First-principles data

* Zr3Ir2PdAl3 (space group P-62m), (10-10) surface, 12.3 Å film: DFT (r2SCAN) work function 4.0 eV
* MoSTe, Sb atom occupying a Mo lattice site (8-fold site) in a sheet, 1 of 12 replaced: DFT-PBEsol work function 4.8 eV
* (001)-oriented SrNiGe₂ surface (space group Cmcm), 6.3 Å thin film: DFT (r2SCAN) work function 3.7 eV
* (010)-oriented Au₄InSn₂ surface (space group Pbam), 5.2 Å thin film: DFT (LDA) work function 4.3 eV
* (110)-oriented La₂PdGa surface (space group P4/mmm), 7.7 Å thin film: DFT (LDA) work function 3.3 eV
* Fr2BiF6 (space group P-3m1), (10-11) surface, 7.6 Å film: r2SCAN-L work function 6.0 eV
* (10-10)-oriented Sc₂Mn₃Ge surface (space group P6₃/mmc), 12.7 Å thin film: hybrid DFT (HSE06) (remark: doubtful) work function 3.3 eV
* TaSn₃S₄Se₄ (space group Pm), sheet, 1-layer: N12 (remark: doubtful) work function 5.2 eV
* Hf4SbAs2P (space group P-6m2), (11-20) surface, 7.5 Å film: DFT (r2SCAN) work function 4.1 eV
* (010)-oriented AgInZrTe₃ surface (space group P2₁/m), 6.1 Å thin film: DFT (LDA) work function 4.9 eV
* (100)-oriented U₂Ir₂Sn surface (space group P4/mbm), 3.8 Å thin film: DFT-PBEsol work function 3.5 eV
* ScHfRhZn (space group P4mm), (110) surface, 4.6 Å film: optPBE-vdW work function 3.9 eV
* Sc₂ZrN₃, (001) film, ~10 Å thick ({110} of the parent cubic lattice), outermost Sc replaced by In: DFT (LDA) work function 4.8 eV
* (110)-oriented La₃Pd surface (space group Cmcm), 3.7 Å thin film: DFT-PBEsol work function 2.8 eV
* Ni₂AsSe₂ (space group P6₃/mmc), sheet, 1-layer: DFT (r2SCAN) work function 5.3 eV
* (100)-oriented YCo₂Si₂ surface (space group I4/mmm), 3.8 Å thin film: vdW-DF3-opt2 work function 4.4 eV
* TiTaC (space group P3m1), (11-20) surface, 6.1 Å film: DFT-PBEsol work function 3.4 eV
* LaRhPdP2, (100) film, about 8 Å thick (on the ordered crystal's own axes), with Y for the outermost La: DFT-PBEsol work function 4.4 eV
* (100)-oriented WPtNi₂ surface (space group I-4m2), 5.5 Å thin film: DFT (r2SCAN) work function 5.0 eV
* HfTiAuCu (space group P4mm), (110) surface, 4.6 Å film: DFT (LDA) work function 4.1 eV
* (10-10)-oriented Pd₆Ge₂As surface (space group P-62m), 5.9 Å thin film: r2SCAN+rVV10 work function 4.7 eV
* Ca3Ag2Ge4 (space group C2/m), (010) surface, 6.5 Å film: hybrid DFT (HSE06) work function 3.8 eV
* (10-10)-oriented Sc₆ZnBi₂ surface (space group P-62m), 6.7 Å thin film: hybrid DFT (HSE06) work function 3.3 eV
* (110)-oriented TiPdSi surface (space group Pnma), 6.4 Å thin film: hybrid DFT (HSE06) work function 4.0 eV
* Cu₂Sn₃, (0001) film, approximately 8 Å thick, with Ni on the outermost Cu sites: SG4 work function 3.9 eV
* NbSe₅ (space group Cmcm), sheet, 2 ML: DFT (r2SCAN) (remark: doubtful) work function 4.4 eV
* (100)-oriented YPdAs₂ surface (space group P4/nmm), 12.0 Å thin film: HSE12s work function 4.1 eV
* SrLa₂Cu₆, (10-10) film, film thickness ca. 13 Å, Miller–Bravais indices {11-20} in the hexagonal parent, Ni substitution at the outermost Cu positions: hybrid DFT (HSE06) work function 3.2 eV
* (101)-oriented Mg₄Pt₅Al surface (space group P4/mmm), 8.6 Å thin film: hybrid DFT (HSE06) work function 4.1 eV
* (111)-oriented MgGa₃ surface (space group Pm-3m), 11.9 Å thin film: DFT (LDA) (remark: doubtful) work function 4.1 eV
* (11-20)-oriented Ba₃As surface (space group R-3m), 9.2 Å thin film: MS-PBEl work function 2.1 eV
* RuO₂ (ruthenia) (space group C2/m), (100) face, 20.7 Å thin film: DFT-PBEsol work function 5.6 eV; vs expt.: RuO2 (P42/mnm): work function = 4.95 eV (uniformly oxidised above 600 C)